First-principles data

Li2ZnSnS4 in Pmn21, (010) surface by r2SCAN+rVV10 -> ionization potential (semilocal DFT) 5.99 eV, electron affinity (semilocal DFT) 3.64 eV
(100) GaNb₇O₁₂ surface in P1̄, triclinic by the study of adsorption in HSE06 (starting from r2SCAN's structures) -> energy of adsorption of CO from the Heyd–Scuseria–Ernzerhof (HSE06) functional -0.53 eV, energy of adsorption of H₂O from the Heyd–Scuseria–Ernzerhof (HSE06) functional -0.89 eV, HSE06 adsorption energy difference (CO minus H₂O) 0.37 eV
CrAsO₄ in Cmcm, orthorhombic by DFT (r2SCAN) -> formation enthalpy -1.8 eV/atom; vs observed: CrAsO4 (phase not stated): formation enthalpy -1062.1 kJ/mol (298.15 K)
AgIrO3 in P-1 by DFT (r2SCAN) -> rigidity modulus 21 GPa, elastic modulus (E) 59 GPa